B8 Fe6 Nb7 in P6/m / r²SCAN / plasma frequency: 1.46 eV / rms Fermi velocity ⟨v_F²⟩^(1/2): 1.76 ×10⁵ m/s / electrical resistivity times electron MFP: 45.3 ×10⁻¹⁶ Ω m² / minimum plasma frequency: 1.26 eV / ωp,max: 1.80 eV / product of resistivity and electron mean free path along the most favourable axis: 33.4 ×10⁻¹⁶ Ω m²